Computed values

crystal, case, method, remark, result
"CH₃NHCH on Si-terminated RhSi(011) (MnP prototype, axes b < a < c)", -, r2SCAN+rVV10//rev-vdW-DF2, the same calculation in rev-vdW-DF2 missed its lab check, "formation energy relative to CH₄(g), NH₃(g) and H₂(g) 1.99 eV"
"wurtzite AlN alloyed with Sc at 33.3% of cation sites, with Sc filling contiguous (0001) planes in turn", "stress-free Al₃₂Sc₁₆N₄₈ supercell, coherent polarization reversal via the layered hexagonal structure", GGA-PBEsol, -, switched charge density along c divided by two (Ps) 117.6 μC/cm²
"I adsorbed on clean Cu(111), coverage 1.5 nm⁻²", "reaction 1/2 I2(g) → I(surface), 0.66 nm² supercell", rev-vdW-DF2//r2SCAN+rVV10, r2SCAN+rVV10 missed its lab check, mean energy of reaction for building up this coverage from zero -1.70 eV
InGaZnO₄ (amorphous), "Zn atom (bonded to 5 O; 3.97 Å from the defect) at an O vacancy (charge +2; the missing O was bonded to 1 In, 1 Ga and 2 Zn; nearest metals Zn at 1.9 Å, Ga at 2.1 Å, Zn at 2.5 Å, In at 3.0 Å and Ga at 3.1 Å)", LAK on r2SCAN geometries, "such values missed their lab check; a learned potential made the glass; the sign means little, as η is near 1", C_Q(⁶⁷Zn) -13.9 MHz